Simulation summary

[DFT (PBEsol)] wurtzite lithium fluoride, under biaxial strain of +2% in the (0001) plane, other dimensions fixed: calculated VBM–CBM gap = 7.4 eV; vs measured: unstrained LiF (Fm-3m): band gap = 14.2 eV (single crystal, direct)